DFT results

[PBEsol] Sr2H2BrI (space group P4mm), Se substitutional on I (Se_{I}), 1 in 8: computed widest DOS gap near the Fermi level EF = 2.782 eV, computed E_LUMO − E_HOMO = 0.264 eV
[r2SCAN] NbHg2F6 (space group P-31m), neutral antisite Nb on the Hg sublattice (Nb_{Hg}), 27-atom cell, from the pure elements (remark: doubtful): E_form = 2.52 eV
[HSE06] Y2Pt3AuAl4 (space group P-4m2), Cu substituting for Pt (4-fold site), 1 in 12: substitution energy = 1.61 eV
[HSE06] ordered Ta0.5Nb0.5C (space group P4/nmm) (remark: doubtful: it includes the strain energy of another functional's geometry): E_form = -0.72 eV per atom
[PBEsol] Ga3CuIr4(100) surface (space group I4/mmm), 4.2 Å film: computed bandgap = 0.00 eV
[optB86b-vdW] Al5GaN6 (space group P3m1), neutral vacant N site (Va_{N}) (site 4 of 6), 48-atom cell (remark: doubtful): net spin magnetic moment per cell = 0.188 Bohr magnetons, largest on-site spin moment = 0.012 Bohr magnetons
[MEAM (force field)] V (space group Im-3m), (111) surface, 16.2 Å film: specific surface energy = 2.72 J/m² [experiment: V (bcc, Im-3m): mean surface energy = 2.5 J/m²]
[PET-OMat-S (machine-learned potential)] YbCsCl3 (space group R-3m), Rb substitutional on Cs (Rb_{Cs}), 1 in 7: substitution energy = 0.20 eV
[PBEsol] Cs3RbNa2As2 (space group P3m1): computed smallest valence-to-conduction band gap at the same k-point = 0.357 eV
[PBEsol] AlRuMnTi (space group F-43m), Mo substitutional on Mn (Mo_{Mn}), 1 in 8: average DOS within approximately ±0.4 eV of the Fermi level = 0.887 states/eV per atom, spin polarization near the Fermi level = -62.36 %, largest on-site spin moment = 2.453 Bohr magnetons
[TM] Ir2HfSc (space group P4/mmm), Fe substitutional on Ir (Fe_{Ir}), 1 in 16: average DOS within approximately ±0.4 eV of the Fermi level = 0.475 states/eV per atom
[HSE06] ZrB2 (space group P-3m1), Na substituting for Zr, 1 in 18 (remark: doubtful: it includes the strain energy of another functional's geometry): substitution energy = 5.14 eV
[LDA] Al4NiPtIr2 (space group P4mm), Ru substitutional on Ir (Ru_{Ir}) (8-fold site), 1 in 8: average DOS within approximately ±0.4 eV of the Fermi level = 0.306 states/eV per atom
[PBEsol] Ti3CoPd2 (space group P4/mmm): average DOS within approximately ±0.4 eV of the Fermi level = 1.211 states/eV per atom, spin polarization near the Fermi level = 1.87 %, largest on-site spin moment = 0.240 Bohr magnetons
[r2SCAN] D019 SnTi3(10-11) surface (space group P6_3/mmc), 6.9 Å film: specific surface energy = 1.98 J/m²
[HSE06] Bi2MnMgS4Cl2 (space group C2/m), neutral H interstitial (H_{i}), 30-atom cell (remark: not the ground state): largest atomic shift in the host crystal = 0.348 Å